{"compound": "zinc-blende GaSb", "space_group": "F-43m", "system": "Si on Sb's site next to a vacancy of Sb, charge 0, C1 symmetry, local vibrational mode: the 2nd highest of 3", "method": "DFT (r2SCAN)", "vibrational frequency in the harmonic approximation [1/cm]": 360, "vibrational wavenumber in the harmonic approximation using a cell with 64 sites and a single k point [1/cm]": 365, "harmonic wavenumber for ²⁸Si → ³⁰Si isotopic substitution at the Si atom of the defect [1/cm]": 351}
{"compound": "o-HfO2", "space_group": "Pca2_1", "system": "N–C defect pair (N_O–C_O), charge +3, at a 3-fold site of O, C1 symmetry, local vibrational mode: the highest of 2, shared by the defect's C and N", "method": "PBEsol at r²SCAN's lattice", "remark": "its lab check passed, but had no case like this; the structure may be metastable in r2SCAN", "vibrational frequency in the harmonic approximation [1/cm]": 1521}